[LDA] orthorhombic CaN6 in Fddd, no. 70, (100) biaxial strain, ε = -3.6% (remark: doubtful): hole effective mass (harmonic mean over directions) = 3.972 m₀